Calculated properties

crystal	symmetry	case	method	remark	result	lab value
Ga4Al3N5AsP	Cm	-	PBEsol	-	formation enthalpy -0.56 eV/atom	-
TiWO5	Amm2	-	SCAN	doubtful: it includes the strain energy of another functional's geometry	formation enthalpy -2.63 eV/atom	-
MgLaAgP2	Cm	-	PET-OMAD-S (machine-learned potential)	-	highest Γ-point phonon frequency of the simulation cell 308.1 cm^-1	-
Mg2CdZnS4	P-42m	-	HSE06	-	computed direct gap Eg,dir 3.450 eV	-
InAlSb2	P-4m2	at a pressure of 2 GPa	r2SCAN	-	ΔV/V -3.633 %	-
NbAu4	C2/m	-	SevenNet-l3i5 (machine-learned potential)	-	formation enthalpy -0.05 eV/atom	-
strontium zinc oxide	Cmcm	-	r2SCAN	-	lowest optical-branch frequency at the BZ center (negative for an imaginary mode) 24.46 cm^-1; direction-averaged optical dielectric constant 3.869; orientationally averaged refractive index in the long-wavelength limit 1.967	-
Ca3Pt2Au	P4/mmm	-	rMS-RPBEl	doubtful: it includes the strain energy of another functional's geometry	formation enthalpy -0.70 eV/atom	-
NiAs-type niobium monosulfide	-	+1.5% equibiaxial strain in (10-10)	r2SCAN	-	density of electronic states g(E) within roughly 0.2 eV on either side of the Fermi level 0.663 states/eV per atom; ⟨vF⟩ 5.298 10⁵ m/s; E(ε) − E(0) 6.023 meV/atom; average in-plane stress (tensile positive) 4.222 GPa	-
Zr4Ti2AgIn	Pm	-	SevenNet-l3i5 (machine-learned potential)	-	formation enthalpy -0.09 eV/atom	-
Ti3HfCN3	P4/mmm	-	r2SCAN+SOC	-	volume 10.3 Å³ per atom	-
LaHg3Al	I4mm	+1% equibiaxial strain in (001)	SevenNet-l3i5 (machine-learned potential)	-	volume 25.2 Å³ per atom	-
Y2Pd4SnSi3	Amm2	-	PBEsol	without LO-TO splitting	highest Γ-point phonon frequency 426 cm^-1	-
NiAs-type barium oxide	-	-3% equibiaxial strain in (11-20)	MGGAC	-	computed energy gap 2.98 eV	unstrained BaO (Fm-3m): band gap = 3.9 eV
CsLiI2	P4/nmm	-3% strain applied along the [001] axis	r2SCAN	-	E(ε) − E(0) 3.176 meV/atom; uniaxial stress (tension positive) -0.839 GPa	-
Pb2SnCdSe4	Pm	-	PBEsol	-	volume 30.3 Å³ per atom	-
CsN3	R-3m	-	PBEsol	without LO-TO splitting	highest Γ-point phonon frequency 2131 cm^-1	CsN3 (I4/mcm): highest zone-centre phonon = 2022 cm⁻¹ (azide antisymmetric stretch (nu3), infrared active)
Mg2NiPd	Fm-3m	-	HSE06	-	formation enthalpy -0.50 eV/atom	-
In4GaP3As2	Imm2	-	WC	-	computed energy gap 0.23 eV	-
Zr8LiPdAg2	I4/mmm	-	r2SCAN	-	density of electronic states g(E) within roughly 0.4 eV on either side of the Fermi level 0.673 states/eV per atom; highest Γ-point phonon frequency of the simulation cell 407.0 cm^-1; ΔE_mix vs. P4/mmm Zr4PdAg and P4/mmm Zr4LiAg -9.736 meV/atom	-
Ba4La2AlInO2	I4/mmm	-	PBEsol	-	elastic stiffness c33 86.22 GPa; elastic stiffness c44 27.73 GPa; VRH Poisson's ratio 0.276; polycrystalline longitudinal elastic wave velocity vl 3.661 km s⁻¹; aggregate shear-wave velocity VS 2.037 km s⁻¹; ΘD (elastic) 220.2 K	-
Cd2SeTe	P4/nmm	-	HSE06	doubtful: it includes the strain energy of another functional's geometry	formation enthalpy -0.48 eV/atom	-
Cu2Al2TeSeS2	P1	-	r2SCAN	-	electron effective mass m* 0.23 m0	-
CdZn3SeS2Te	Cm	-	OFR2	-	ΔE_mix vs. Cm CdZn3S3Te and Cm CdZn3Se3Te 5.823 meV/atom	-
In3Ga2AsSb4	R3m	-1.5% strain applied along the [0001] axis	PET-OMAD-S (machine-learned potential)	-	lowest optical-branch frequency at the BZ center (negative for an imaginary mode) 25.86 cm^-1	-
Cd2Zn3Se5	R3m	-	r2SCAN	-	lowest optical-branch frequency at the BZ center (negative for an imaginary mode) 26.37 cm^-1; average κL at 300 K 4.899 W m-1 K-1; phonon thermal conductivity perpendicular to the c-axis at 300 K 5.638 W m-1 K-1; orientation-averaged phonon thermal conductivity at 300 K for isotopically pure material 5.040 W m-1 K-1	-
trimanganese silicide	Fm-3m	-	PBEsol	doubtful; without LO-TO splitting	highest Γ-point phonon frequency 366 cm^-1	-
ZrRhPdCu	Pmmm	-	r2SCAN	-	volume 15.1 Å³ per atom	-
WMoIrCo	Pmmm	-	HSE06	-	lowest optical-branch frequency at the BZ center (negative for an imaginary mode) 126.0 cm^-1	-
Cs3SeO4F	P-43m	in the Cs3TeO4F lattice	mBJ	-	computed direct gap Eg,dir 6.867 eV	-
rock-salt zinc sulfide	Fm-3m	-	WC	-	density of electronic states g(E) within roughly 0.2 eV on either side of the Fermi level 0.247 states/eV per atom; ⟨vF⟩ 3.641 10⁵ m/s	-
LaAuZn2Sn	I4mm	-	PBEsol	-	lowest optical-branch frequency at the BZ center (negative for an imaginary mode) 30.19 cm^-1; phonon-limited basal-plane resistivity at 300 K 30.94 micro-ohm cm; c-axis resistivity due to electron-phonon scattering at 300 K 37.68 micro-ohm cm; electron-phonon coupling strength λ 0.636; electronic MFP λe (T = 300 K) 5.370 nm	-